r2SCAN+rVV10 run on a single Mo adatom on Mo(110) (remark: this method missed its lab check on barriers) finished: hopping diffusion barrier in the easiest direction = 0.585 eV
GGA-PBEsol run on single adsorbed Cu atom on Cu(111) surface-alloyed with Al to 25% of the top layer (remark: not checked against measurements; the added element's arrangement is assumed) finished: hopping diffusion barrier in the easiest direction = 0.193 eV
r2SCAN+rVV10 run on Cu adatom on Ru(10-10) (remark: this method missed its lab check on barriers; the slab's magnetism may be an artefact) finished: hopping diffusion barrier in the easiest direction = 0.278 eV, hopping diffusion barrier in the second easiest direction = 0.856 eV
GGA-PBEsol run on a single Cu adatom on W(110) with Ir in a quarter of its top layer (remark: not checked against measurements; the added element's arrangement is assumed) finished: hopping diffusion barrier in the easiest direction = 0.408 eV